[r²SCAN+rVV10] pristine Ru(0001), band of the wag of H bonded to Ru and Si (2 modes per cell) at the reacting site after the step SiH3(NiPr2) → SiH3* + NiPr2*, A_cell = 1.0 nm² (remark: such values missed their lab check in r2SCAN+rVV10; the product may have lower forms): harmonic wavenumber of the band's lowest mode = 479 cm-1, harmonic wavenumber of the band's highest mode = 494 cm-1
[r²SCAN+rVV10] Q³ α-cristobalite SiO2(101) surface (4.9 SiOH nm⁻²), band of the C-C stretch of CH3 bonded to C (mixed with the rock of CH3 bonded to C; the higher in wavenumber of 2 such; 3 modes per cell) at the reacting site after the step O-H* + Hf(OiPr)4 → O-Hf(OiPr)3* + iPrOH, A_cell = 1.6 nm² (remark: such values missed their lab check in r2SCAN+rVV10; the product may have lower forms): harmonic wavenumber of the band's lowest mode = 1147 cm-1, harmonic wavenumber of the band's highest mode = 1156 cm-1